Computed values

With HSE06, we obtain for InB3N2P2 in Pmm2 ((010) plane strained biaxially by +3%) a strong-absorption onset (α = 10 μm⁻¹) of 1.239 eV, a 589 nm reflectivity of 32.92 %, an index of refraction at 589 nm of 3.095, a 589 nm extinction coefficient of 1.298, an index of refraction at 193 nm of 2.277 and a 193 nm extinction coefficient of 0.671.
Calculations on CdI3 in C2 ((100) plane strained biaxially by +2.4%) with DD-r²SCANH yield a strong-absorption onset (α = 10 μm⁻¹) of 3.854 eV, a 589 nm reflectivity of 12.54 %, an index of refraction at 589 nm of 2.096, a 589 nm extinction coefficient of 0.000, an index of refraction at 193 nm of 1.802 and a 193 nm extinction coefficient of 0.854.
With B3PW91, we obtain for Cu2CdSiTe4 in C2 a strong-absorption onset (α = 10 μm⁻¹) of 2.291 eV, a 589 nm reflectivity of 31.88 %, an index of refraction at 589 nm of 3.570, a 589 nm extinction coefficient of 0.281, an index of refraction at 193 nm of 2.272 and a 193 nm extinction coefficient of 2.307.
With DD-r²SCANH, we obtain for NaZrPO5 in C2/c ((001) plane strained biaxially by +3.6%) a strong-absorption onset (α = 10 μm⁻¹) of 7.885 eV, a 589 nm reflectivity of 5.950 %, an index of refraction at 589 nm of 1.645, a 589 nm extinction coefficient of 0.000 and an index of refraction at 193 nm of 1.853.